We ran r2SCAN on ordered MgS0.8Te0.2 (I-4) and found that its lattice constant a is 9.167 Å, its lattice constant c is 5.818 Å, its density is 2.563 g/cm³ and its mean distance to the nearest neighbour is 2.483 Å. When Mn2Pd3Al intermetallic (P4mm) (FM ordering) is calculated with PBEsol, the lattice constant a is 3.195 Å, the lattice constant c is 8.414 Å, the density is 8.817 g/cm³ and the mean distance to the nearest neighbour is 2.583 Å. We ran HSE06 on the indium gallium aluminum arsenide In4Ga2AlAs7 (C2) (under biaxial strain of -1.6% in the (001) plane) and found that its lattice constant a is 13.04 Å, its lattice constant b is 5.822 Å, its lattice constant c is 9.474 Å, its density is 5.366 g/cm³, its mean distance to the nearest neighbour is 2.498 Å and its shortest distance from In to its first shell of neighbours is 2.608 Å. We ran r2SCAN on CuInF4 (P-43m) (at 4 GPa) (remark: doubtful) and found that its lattice constant a is 4.552 Å, its density is 4.478 g/cm³ and its mean distance from the In site to its 4 nearest neighbours is 1.999 Å. When the manganese carbide Mn2C (I4/mcm) is calculated with PBEsol, the lattice constant a is 4.744 Å, the lattice constant c is 4.470 Å, the density is 8.050 g/cm³ and the mean distance to the nearest neighbour is 2.076 Å. When Mo2In2C (P63/mmc) is calculated with r2SCAN, the lattice constant a is 3.156 Å, the lattice constant c is 19.32 Å, the density is 8.644 g/cm³, the mean distance to the nearest neighbour is 2.410 Å, the shortest distance from In to its first shell of neighbours is 2.822 Å and the longest distance from In to its first shell of neighbours is 3.156 Å. We ran r2SCAN on the bismuth telluride Bi8Te3 (R-3m) (under biaxial strain of -1.5% in the (0001) plane) and found that its lattice constant a is 4.432 Å, its lattice constant c is 69.64 Å, its density is 8.639 g/cm³, its mean distance to the nearest neighbour is 3.077 Å, its shortest distance from Bi to its first shell of neighbours is 3.043 Å and its longest distance from Bi to its first shell of neighbours is 3.268 Å. When BaSc2Te4O12 (P-1) (uniaxially strained by -1.2% along [100]) is calculated with r2SCAN, the lattice constant a is 5.574 Å, the lattice constant b is 7.232 Å, the lattice constant c is 8.018 Å, the density is 4.801 g/cm³, the mean distance to the nearest neighbour is 1.930 Å and the shortest distance from Sc to its first shell of neighbours is 2.066 Å.